First-principles data

Task: estimate the RPBE on r2SCAN geometries result for the Ni_Ti defect in cubic TiC (#225) (rich limits from the elemental reference phases or the onset of spontaneous vacancy formation, neglecting secondary compound phases) (remark: not checked against measurements).
Answer: solution energy of Ni under Ti-rich conditions, relative to bulk Ni 3.35 eV and solution energy of Ni under C-rich conditions, relative to bulk Ni 2.85 eV

Task: estimate the DD-r2SCAN result for the Va_In–H_i complex in CuAu-type InGaAs2 (ordered phase of the alloy, minimum-energy defect configuration at each q) (remark: not checked against measurements).
Answer: lowest principal value of the force dipole tensor at defect charge q = 0 (positive when it dilates the crystal) -17.9 eV, second-largest principal component of the elastic dipole tensor for charge state 0 (positive if the defect expands the lattice) -3.5 eV and largest eigenvalue of the defect force-dipole tensor at charge 0 (positive when the defect expands the lattice) -2.2 eV

Task: estimate the DFT-PBEsol result for wurtzite-type Al0.67Sc0.33N containing Ge at 18.8% of cation sites and charge-balancing cation vacancies at 6.25% of cation sites (unstressed, disorder represented by a single Al20Sc16Ge9N48 quasirandom cell) (remark: not checked against measurements).
Answer: lattice parameter a 3.303 angstrom and c-axis length 4.916 angstrom

Q: What does r2SCAN with semicore states give for an O atom (bonded to 2 In and 2 Zn at 1.96 to 2.24 Å) in amorphous In-Ga-Zn oxide (In:Ga:Zn = 5:1:6) (defect-free, quenched sample 1) (remark: such values missed their lab check; a learned potential made the glass)?
A: The ¹⁷O quadrupolar coupling constant C_Q is -1.49 MHz.

Q: What does rev-vdW-DF2//r2SCAN+rVV10 give for a neutral Ge atom on Si's site in clean Si(001)-(2×1) (surface supercell of 2.36 nm²) (remark: r2SCAN+rVV10 missed its lab check)?
A: The ΔE(9→6), negative when favorable is 0.00 eV.

Q: What does r2SCAN+rVV10 + SOC give for F on Se's site in free-standing monolayer 1T-ZrSe2 (remark: a shallow level, mostly set by the cell's size; depends on the cell's size; such values missed their lab check)?
A: The ε(+/0) − Ev is 0.55 eV, the Ec − ε(+/0) is 0.14 eV and the position of the +1/0 defect transition level relative to E_vac is -5.29 eV.

Q: What does LAK give for F on O's site in a stack of amorphous Al2O3 between Ru(0001) electrodes (8.2 Å from the electrode's outer plane at interface 1, in the amorphous Al2O3, at a site bonded to 3 Al, 10.5×10¹³ per cm²) (remark: one site in one model; includes another atom's leaving its site; the charge is unsure)?
A: The defect charge state q at the Fermi level of the electrode is 1 e.

Task: estimate the r2SCAN+rVV10 result for atomic F adsorbed on bare InAs(110) (coverage 0.64 per nm²) (remark: this method missed its lab check; a self-trapped state could be lower; the gap nearly closes, so it's sensitive to the cell and method).
Answer: adsorption energy (negative if bound) -3.54 eV and adsorption energy using one-half the total energy of free F2 as the zero -2.67 eV

Task: estimate the LAK + Boltzmann transport with a constant mean free path result for Hf2S (P63/mmc) (r2SCAN structure) (remark: the same calculation in r2SCAN missed its lab check).
Answer: nH(295 K) from the magnitude of the mean Hall coefficient 0.614 ×10²² cm⁻³ and carrier Hall mobility normalised to a mean free path of 1 nm at 295 K 4.03 cm²/(V s)

Q: What does transition-state theory on r2SCAN+rVV10 give for MoCl5 adsorbed on a full inhibitor layer of acetic acid (bound by AcOH + OH* → C2H3O2* + H2O; 4.5 per nm²) on hydroxylated monoclinic ZrO2(-111) facet bearing 4.5 bridging OH groups per square nanometer (supercell area of 1.33 nm²) (remark: not checked against measurements; with estimated vibrations)?
A: The Arrhenius desorption activation energy of the intact molecule at 400 °C is 0.56 eV, the log10 of the pre-exponential factor for molecular desorption in s⁻¹ at 400 °C is 16.5, the base-10 logarithm of the rate constant for desorption of the intact molecule in s⁻¹ at 250 °C is 11.1, the base-10 logarithm of the rate constant for desorption of the intact molecule in s⁻¹ at 400 °C is 12.4 and the base-10 logarithm of the rate constant for desorption of the intact molecule in s⁻¹ at 550 °C is 13.1.

Q: What does HSE06-D3(BJ)//r2SCAN+rVV10 give for the reaction Ga* + F* + Hacac(g) → Ga(acac)* + HF(g) at a top Ga atom (originally bonded to 3 F and 2 O) on fluorine-passivated β-Ga2O3(010) with 11.6 fluorine atoms per nm² (cell area 1.37 nm²) (remark: not checked against measurements; the surface is metastable, as it has a lower form)?
A: The energy change on ligand uptake is -1.08 eV.

Q: What does B2GP-PLYP-D3(BJ)//ωB97X-D3(BJ) give for the gas-phase dissociative ionization e⁻ + TaCl4(acac) → TaCl4⁺ + acac + 2 e⁻ (acac: acetylacetonato) (remark: not checked against measurements)?
A: The thermochemical onset at 0 K is 11.66 eV.

Q: What does r2SCAN on r2SCAN+rVV10 geometries give for a surface Ru atom (bonded to 9 Ru, and to O of the adsorbate; 1.2 Å below the adsorbate-free surface's top heavy atom) beside intact adsorbed acetic acid on Ru(0001)-(2×2) with 0.25 ML of O in hcp sites (at a coverage of 0.99/nm²)?
A: The Bader atomic charge q(Ru) in the electronic ground state is 0.18 e and the Bader atomic charge q(Ru) in the core-hole final state, hole charge counted is -0.12 e.

Task: estimate the DFT-HSE06 result for the Hf_i defect in Si (charge +1, spin 3/2, about Td symmetry, nucleus: Si with 4 Si at 2.35 to 2.36 Å, 6.1 Å from the atom with the most spin, mean of 24 alike) (remark: the isotropic part lacks core polarization).
Answer: ²⁹Si a_iso -2.61 MHz and b(²⁹Si) (A∥ = a + 2b) -0.28 MHz

Task: estimate the RPBE on rescaled r2SCAN geometries result for a suspended (111)-oriented film, 1.18 nm in thickness, of cubic Al3Sc (#221) (5-atomic-layer slab, ordered Cl adsorption on the top side at a coverage of 3.5 × 10¹⁴ atoms/cm², conduction along [1-21] at 300 K) (remark: not checked against measurements).
Answer: ballistic conductance per unit width for a Fermi level shift of -0.2 eV 5.54 G₀/nm, ballistic conductance per unit width for a Fermi level shift of -0.1 eV 4.04 G₀/nm, ballistic conductance per unit width for a Fermi level shift of +0.1 eV 4.27 G₀/nm and ballistic conductance per unit width for a Fermi level shift of +0.2 eV 4.84 G₀/nm

Task: estimate the DFT-PBEsol result for the coincidence interface of Rh(111) with Al-terminated α-Al2O3(0001) (matched at 3:1 surface cells, rotated by 30°, Al2O3 strained by -2.2% and -2.2%) (remark: the same calculation in r2SCAN missed its lab check; an idealized interface).
Answer: work of adhesion 1.45 J/m²